{"formula": "AgCu6", "sg": "Immm", "case": "(010) surface, 5.2 Å film", "xc": "hybrid DFT (HSE06)", "DOS near E_F (about ±0.2 eV) [states/eV per atom]": 0.258}
{"formula": "(0001)-oriented IrRh3Cu3 surface", "sg": "P6_3/m", "case": "4.3 Å slab", "xc": "optB88-vdW", "DOS near E_F (about ±0.2 eV) [states/eV per atom]": 1.377}